Computed values

| formula | case | method | shortest bonded Te–F distance [Å] | Te–F bond length (max) [Å] | tellurium–hydroxide bond length [Å] |
|---|---|---|---|---|---|
| [TeF<sub>4</sub>(OH)]- (solvent: water) | singlet complex with a distorted square-pyramidal structure | B3LYP-D4/C-PCM with no outer waters | 2.040 | 2.066 | 1.960 |